{"formula": "Hg4SeTe3", "sg": "R3m", "case": "(0001) in-plane biaxial strain of -4.5%", "xc": "MACE-MPA-0 (machine-learned potential)", "average volume per atom [A^3/atom]": 33}
{"formula": "BaSSb2Ti2", "sg": "P4/mmm", "xc": "PET-OMat-S (machine-learned potential)", "average volume per atom [A^3/atom]": 25}
{"formula": "AlGaPSb", "sg": "R3m", "case": "(0001) in-plane biaxial strain of -1.5%", "xc": "DFT (PBEsol)", "out-of-plane strain ε_⊥ for the (0001) orientation [%]": 0.759}
{"formula": "Ag", "sg": "C2/m", "xc": "DFT (PBE)", "minimum distance from Ag to its nearest neighbors [Å]": 2.907, "longest Ag–X distance (X = first-shell neighbor) [Å]": 2.940}
{"formula": "Fe3NiPt", "sg": "P4mm", "case": "+0.8% uniaxial strain parallel to [001]", "xc": "DFT (PBEsol)", "average volume per atom [A^3/atom]": 12}
{"formula": "BaO6PbSn2", "sg": "Pm", "xc": "MACE-MPA-0 (machine-learned potential)", "average volume per atom [A^3/atom]": 14}
{"formula": "Ge2Sb2Te5", "sg": "Cm", "case": "-1.2% uniaxial strain parallel to [010]", "xc": "DFT (PBEsol)", "average volume per atom [A^3/atom]": 30}
{"formula": "AuCuSn2", "sg": "Imm2", "case": "-1.5% uniaxial strain parallel to [010]", "xc": "optB88-vdW", "average DOS within approximately ±0.2 eV of the Fermi level [states/eV per atom]": 0.344, "strain energy [meV per atom]": 1.553, "uniaxial stress (+ tensile, − compressive) [GPa]": -1.589}